| formula | case | functional | remark | site-projected s spin magnetisation (PAW sphere) [electrons] | on-site p spin magnetisation within the PAW radius [electrons] |
|---|---|---|---|---|---|
| low-density a-InGaZnO4 model with ρ = 4.75 g·cm⁻³ | O atom (neighbours Ga at 1.85 Å (which has 4 O), Ga at 1.91 Å (4 O), In at 2.32 Å (6 O); 3.11 Å from the defect) at an O vacancy with one H 4.1 Å away (charge 0; as H on metal; the missing O was bonded to 1 In and 2 Ga; the metals nearest to the vacant site are In at 1.7 Å, Ga at 2.3 Å, Zn at 2.3 Å, Zn at 3.8 Å and Ga at 3.8 Å) | DFT-r2SCAN | a learned potential made the glass; this form is never the stable one in HSE06 | 0.008 | 0.051 |